Simulation summary

Task: estimate the rVV10 result for monoclinic NbTeSe4 in C2/c, #15.
Answer: density of states within about 0.4 eV of the Fermi level 0.540 states/eV per atom and highest zone-centre vibration of the computed cell 248.3 cm⁻¹

Task: estimate the HSE result for tetragonal RuTa3 in P4/mmm, #123.
Answer: density of states within about 0.4 eV of the Fermi level 0.363 states/eV per atom

Task: estimate the r²SCAN result for MgCdSeS in Pmm2.
Answer: density 5.027 g/cm³, mean distance to the nearest neighbour 2.694 Å, lattice constant a 3.869 Å, lattice constant b 5.453 Å, lattice constant c 7.758 Å and mean distance from S to its 6 nearest neighbours 2.736 Å

Task: estimate the r²SCAN result for SiGe3 in R3m (+1.5% biaxial strain in the (0001) plane).
Answer: strain normal to the (0001) plane -0.489 %

Q: What does PET-MAD-S 1.6 (machine-learned potential) give for trigonal ordered AgIn0.75Ga0.25O2 in P-3m1, #164?
A: The volume is 14.0 Å³ per atom.

Task: estimate the r²SCAN result for HfNb2TiN2 in Pm.
Answer: volume 13.6 Å³ per atom

Task: estimate the r²SCAN result for KAgSbCl6 in C2 (remark: without LO-TO splitting).
Answer: highest zone-center phonon frequency 267 cm⁻¹

Q: What does GGA-PBEsol give for tetragonal CuPdHfGe2 in I-4m2, #119?
A: The density of states within about 0.2 eV of the Fermi level is 0.263 states/eV per atom.

Q: What does HSE give for orthorhombic K3F2Br in Immm, #71 ([100] axis strained by +4.5%, remaining dimensions unchanged) (remark: without LO-TO splitting)?
A: The highest zone-center phonon frequency is 208 cm⁻¹.

Q: What does r2SCAN+D3(BJ) give for orthorhombic As2S3 in Pnma, #62 (remark: without LO-TO splitting)?
A: The highest zone-center phonon frequency is 403 cm⁻¹.

Q: What does mBEEF give for orthorhombic InY2Ge in Amm2, #38?
A: The density of states within about 0.2 eV of the Fermi level is 0.638 states/eV per atom and the mean Fermi velocity is 3.815 10⁵ m/s.

Q: What does r²SCAN give for monoclinic ordered In0.25Ga0.75Sb0.25As0.75 in Pm, #6 (remark: without LO-TO splitting)?
A: The highest zone-center phonon frequency is 256 cm⁻¹.

Q: What does HSE give for HfZrV2Si2 in I4mm (on the lattice of HfZrNb2Si2)?
A: The calculated band gap is 0.00 eV.

Q: What does r2SCAN+SOC give for tetragonal Ta2BaK2O7 in I4/mmm, #139 (at 8 GPa)?
A: The calculated smallest direct gap is 2.896 eV.

Task: estimate the HSE result for Ni5Al3 in Cmmm (remark: doubtful: it includes the strain energy of another functional's geometry).
Answer: formation energy -0.60 eV per atom

Task: estimate the GGA-PBEsol result for Hf2TiSiO8 in I-4m2.
Answer: lowest optical phonon at the zone centre (negative if imaginary) 113.6 cm⁻¹, mean lattice thermal conductivity at 300 K 5.321 W/(m K), lattice thermal conductivity across the c axis at 300 K 5.182 W/(m K), lattice thermal conductivity along the c axis at 300 K 5.600 W/(m K) and mean lattice thermal conductivity at 300 K with a single isotope of each element 5.334 W/(m K)